MACE-MPA-0 (machine-learned potential) run on VTaC2 (vanadium tantalum carbide) (P-6m2) (remark: without LO-TO splitting) finished: highest phonon wavenumber at q = 0 (without LO–TO splitting) = 595 cm⁻¹
PBE run on SnPb3 intermetallic (Fm-3m) (remark: doubtful) finished: average Fermi velocity = 10.43 10⁵ m/s